Computed values

According to BEEF-vdW on rev-vdW-DF2 geometries, an ordered monolayer of the sulfonic acid C12H26O3S (R-SO3H → RSO3* + H*, R = dodecyl, H* on a surface anion) on HfO2(-111) (monoclinic, clean surface) (4.58 molecules per nm², 2 per cell) (remark: this kind of calculation missed its lab check; such changes were mostly too negative) has a work function shift ΔΦ on coating (vacuum-level step, excluding band bending) of -0.58 eV. At the r²SCAN+rVV10 on rev-vdW-DF2 geometries level, an ordered monolayer of the sulfonic acid C12H26O3S (R-SO3H → RSO3* + ½ H2, R = dodecyl) on unmodified TiN (100) surface (3.2 molecules per nm², 2 per cell) (remark: this kind of calculation missed its lab check; such changes were mostly too negative) shows a work function shift ΔΦ on coating of 1.08 eV.